In2PSb [P-4m2, No. 115] by PBEsol -> volume 30 Å³ per atom
SnGeS2 [Pmn21, No. 31] by vdW-DF -> electron effective mass 0.49 electron masses
SnSiO4 [F-43m, No. 216] by PBE -> volume 23 Å³ per atom
Nb4CN3 [Pm-3m] by SevenNet-l3i5 (machine-learned potential) -> longitudinal speed of sound in a polycrystal 7.157 km/s, transverse speed of sound in a polycrystal 3.322 km/s, elastic Debye temperature 499.1 K
MgCdSTe [P3m1, No. 156], +2% biaxial strain in the (0001) plane by PBE+D3(BJ) -> calculated smallest direct gap 0.757 eV
Ca3In2 [P4/mbm, No. 127] by r²SCAN (remark: without LO-TO splitting) -> highest zone-center phonon 186 cm⁻¹
In6Ga6TeS2Se9 [P31m, No. 157], +3.6% biaxial strain in the (0001) plane, other dimensions held by HSE06@PBE -> calculated band gap 0.3 eV
Sr3ReH7 [P63/mmc, No. 194] by PBEsol -> hole mass (harmonic mean over directions) 2.221 m_e
InAlO3 [R3c, No. 161], +0.5% biaxial strain in the (0001) plane by PBE0@PBE -> calculated smallest direct gap 4.478 eV
AuCo4In3 [P-6m2] by PET-OMat-S (machine-learned potential) -> volume 18 Å³ per atom
SnSi7 [Pm, No. 6] by PBEsol -> shortest distance from Si to its first shell of neighbours 2.313 Å, longest distance from Si to its first shell of neighbours 2.568 Å
CoCu [Imma, No. 74] by PBEsol (remark: doubtful) -> energy relative to the R-3m order 14.76 meV/atom
L10 NiFe by MACE-MPA-0 (machine-learned potential) (remark: without LO-TO splitting) -> highest zone-center phonon 251 cm⁻¹
NaNbSeS [P-6m2, No. 187], -2.25% uniaxial strain along [0001] by PBE+rVV10L -> electron effective mass 0.56 electron masses
WMo3Se3S3Te2 [Pm, No. 6], +4.5% biaxial strain in the (001) plane, other dimensions held by PBE+D3(BJ) -> mean distance to the nearest neighbour 2.516 Å, shortest distance from Mo to its first shell of neighbours 2.436 Å, longest distance from Mo to its first shell of neighbours 2.740 Å
In3GaSe3S [P3m1], at 2 GPa by r2SCAN+rVV10 -> calculated smallest direct gap 0.921 eV